Ta₅W(0 1 0) slab (space group Cmmm, no. 65), 13.8 Å film
functional: EAM (force field)
surface energy per unit area: 2.0 J m-2

Na3Tl2Br5 (space group C2/m)
functional: DFT (PBEsol)
remark: doubtful
m_e*: 0.67 mₑ

AgAuCl₄, neutral chlorine vacancy (V_Cl) (1-fold site) in a sheet, 36-atom cell
functional: HISS
theoretical largest energy gap near the Fermi level: 2.532 eV
theoretical energy separation between the highest filled and lowest empty states: 2.532 eV
net spin magnetic moment per cell: 1 Bohr magnetons
largest atomic spin magnetic moment: 0.436 Bohr magnetons

Hf₂Ru₆B (space group Fm3̄m, no. 225), carbon at the boron position (C_B), 1 in 4
functional: DFT (PBEsol)
substitution energy: 0.2 eV

Pb₅STe₄(112̄0) slab (space group R3̄m, no. 166), 6.7 Å film
functional: HSE06 hybrid DFT
IP: 4.5 eV

Ca₃IrAl₃Si₂, thin (101̄0)-oriented layer, about 12 Å thick (on the ordered crystal's own axes), with Sr for the outermost Ca
functional: BLYP
workfunction: 1.4 eV

Hf₂TiN₃ (space group P2₁/m, no. 11)
functional: rMS-RPBEl
near-Fermi-level density of states (DOS, window half-width ≈ 0.4 eV): 0.343 states/eV per atom

Pt₄In(0 0 1) slab (space group Imma, no. 74), 6.9 Å film
functional: HISS
theoretical bandgap: 0.0 eV

ZrTiO₄(1 0 0) slab (space group P4̄2₁m, no. 113), 4.7 Å film
functional: LDA+U
IP: 7.8 eV

MnNi₇ (space group Fm3̄m, no. 225), titanium at the manganese position (Ti_Mn), 1 in 4
functional: r2SCAN meta-GGA
lattice parameter a: 7.036 Å
average bond length at the dopant site (12 nearest neighbors): 2.494 Å
relative change in volume per atom: 0.535 %

Hf₂ZnC, thin (101̄0)-oriented layer, about 8 Å thick (on the ordered crystal's own axes), with Pb for the outermost Zn
functional: DFT-LDA
workfunction: 3.8 eV

Y₄RuNi₃(1 1 0) slab (space group P4/mmm, no. 123), 9.5 Å film
functional: r2SCAN meta-GGA
workfunction: 3.3 eV

Ti₃Ta₂Ge₃ (space group P6₃/mcm, no. 193)
functional: HSEsol
near-Fermi-level density of states (DOS, window half-width ≈ 0.4 eV): 0.520 states/eV per atom

Ta₄MoCr (space group P4/mmm, no. 123)
functional: DFT (PBEsol)
wavenumber of the lowest-lying optical phonon at the Brillouin zone centre (negative if imaginary): 37.23 cm⁻¹

Y₆Zn₅Sn (space group Immm, no. 71)
functional: DFT-LDA
near-Fermi-level density of states (DOS, window half-width ≈ 0.4 eV): 0.789 states/eV per atom

W₂Cr₂CN₃ (space group P6̄m2, no. 187), neutral carbon vacancy (V_C), 32-atom cell
functional: r2SCAN meta-GGA
average outward breathing displacement of the defect's nearest neighbours: 0.044 Å
maximum displacement of a host atom from its unrelaxed position: 0.162 Å

Sc2Se (space group P63/mmc), (10-11) surface, 8.9 Å film
functional: SOGGA
remark: doubtful: it includes the strain energy of another functional's geometry
surface energy per unit area: 1.1 J m-2

Zr₂NiGe₂(0 0 1) slab (space group C2/m, no. 12), 8.5 Å film
functional: r2SCAN meta-GGA
surface energy per unit area: 1.8 J m-2

CsScGeBr6 (space group P312), (11-20) surface, 3.5 Å film
functional: SG4
IP: 6.2 eV

Cu2Zn3 (space group Fdd2), (100) surface, 8.7 Å film
functional: PET-OMAD-S (machine-learned potential)
surface energy per unit area: 1.1 J m-2

Ga₂SnI₆ (space group R3, no. 146)
functional: MS0
remark: doubtful: it includes the strain energy of another functional's geometry
formation energy from the elements: -0.6 eV atom⁻¹

Co5Se8 (space group I-4m2), neutral O interstitial, 26-atom cell, Co-rich
functional: r2SCAN+rVV10
remark: doubtful: it includes the strain energy of another functional's geometry
defect formation enthalpy ΔH_f: 0.1 eV

Co₃Al (space group Fm3̄m, no. 225), copper at the cobalt position (Cu_Co) (next to 4 Al and 4 Co), 1 in 24
functional: r2SCAN+rVV10
near-Fermi-level density of states (DOS, window half-width ≈ 0.4 eV): 0.785 states/eV per atom
spin polarization P close to the Fermi level: -60.76 %
net spin magnetic moment per cell: 37.22 Bohr magnetons
largest atomic spin magnetic moment: 2.052 Bohr magnetons

Mg₄Pd₅Au(1 1 0) slab (space group P4/mmm, no. 123), 9.1 Å film
functional: r2SCAN meta-GGA
surface energy per unit area: 1.2 J m-2